DFT results

Q: What does HSE06 give for ordered Ba<sub>0.2</sub>Sr<sub>0.6</sub>Ca<sub>0.2</sub>O (Cm)?
A: The VRH shear modulus G is 54.32 GPa, the VRH-averaged elastic modulus E is 135.7 GPa, the maximum zone-centre phonon frequency ω<sub>max</sub> of the modelled cell is 380.8 cm⁻¹, the Poisson's ratio (Voigt–Reuss–Hill average) is 0.249, the polycrystalline P-wave velocity is 5.702 km s⁻¹ and the aggregate shear-wave velocity V<sub>S</sub> is 3.297 km s⁻¹.